First-principles data

At the r2SCAN+rVV10 level, butyltrihydroxysilane adsorbed on amorphous SiO₂ film surface with an areal OH density of 4.1/nm² (surface cell area 1.45 nm²) (remark: not checked against measurements; one patch of a glass that a learned potential made; the slab has a lower form) shows a molecular ΔE_ads (negative for binding) of -1.39 eV.

At the optB88-vdW//r2SCAN+rVV10 level, C6H6 adsorbed on TiN (100), bare (surface cell area 1.16 nm²) (remark: not checked against measurements) shows a molecular ΔE_ads (negative for binding) of -0.77 eV.

At the optB88-vdW//r2SCAN+rVV10 level, tricarbonyl(trimethylenemethane)ruthenium adsorbed on a full inhibitor layer of HCOOH (bound by HCOOH → CHO2* + ½ H2; 7.6 per nm²) on bare (0001) face of ruthenium (surface cell area 1.57 nm²) (remark: not checked against measurements) shows a molecular ΔE_ads (negative for binding) of -0.69 eV.

According to optB88-vdW//r2SCAN+rVV10, bis(ethylcyclopentadienyl)ruthenium adsorbed on a full inhibitor layer of benzoic acid (bound by PhCOOH + NH2* → C7H5O2* + NH3; 4.3 per nm²), less one molecule per cell, on NH₂/NH-terminated amorphous Si₃N₄ (4.3 NH₂/nm², 4.3 NH/nm²) (surface cell area 1.16 nm²) (remark: not checked against measurements; one patch of a glass that a learned potential made; the slab has a lower form) has a molecular ΔE_ads (negative for binding) of -1.05 eV.

According to r2SCAN+rVV10, Mo(CO)6 adsorbed on a full inhibitor layer of trimethoxy(propyl)silane (bound by Si(nPr)(OMe)3 → SiC5H13O2* + CH2O* + ½ H2; 2.0 per nm²) on bare (110) face of tungsten (surface cell area 1.48 nm²) (remark: not checked against measurements) has a molecular ΔE_ads (negative for binding) of -0.63 eV.